Simulation summary

With DD-RSH-CAM, we obtain for a Be-for-Al substitution (Be_Al) in AlN a nearest-neighbour Be–N distance, charge state +1 of 1.66 Å and a magnitude of the Be displacement from its lattice site for defect charge +1 of 0.53 Å.